## Zn8Se7S in F-43m, nitrogen substitutional on selenium
a hydrogen-like model (on r2SCAN's band mass) results
remark: a hydrogen-like estimate
acceptor ionization energy ΔEA from the valence band edge: 0.12 eV
ionization energy of the deepest defect level, measured from the nearer band edge: 0.12 eV

## chalcopyrite MgGeAs2, aluminum substitutional on germanium
a hydrogen-like model (on r2SCAN's band mass) results
remark: a hydrogen-like estimate
acceptor ionization energy ΔEA from the valence band edge: 0.03 eV
ionization energy of the deepest defect level, measured from the nearer band edge: 0.03 eV